Compound	Space group	System	Theory	Result
Ni4P2Yb (001) surface	P4_2/mnm	3.5 Å film	DFT-PBEsol	surface energy σ 2.00 J/m^2
Zr2Fe3Ge	P63/mmc	neutral Zr vacancy, 36-atom cell, from the pure elements	DFT-PBEsol	E_form 3.05 eV
Br3Cl2HfIZr	P1	-	rev-vdW-DF2	volume per atom 30.4 Å³/atom
Al5GaP6	P31m	zinc dopant on an aluminum site (Zn_Al) (site 1 of 2), 1 in 15	DFT (r2SCAN)	theoretical largest energy gap near the Fermi level 1.942 eV; theoretical energy of the lowest unoccupied state relative to the highest occupied state 0.000 eV